Computed values

| Crystal | Case | Functional | Remark | Molecular adsorption energy (negative if bound) [eV] |
|---|---|---|---|---|
| methylated amorphous SiO2 as a model for SiOCH, with 2.8 Si–CH3 nm⁻² and 1.4 OH nm⁻² | NH3 adsorbed on a full inhibitor layer of acetic acid (bound by AcOH + OH* → C2H3O2* + H2O; 0.7 per nm²), 1.45 nm² cell | rev-vdW-DF2//r2SCAN+rVV10 | r2SCAN+rVV10 missed its lab check on layers' densities and losses; one patch of a glass that a learned potential made; the slab may have a lower form | -0.34 |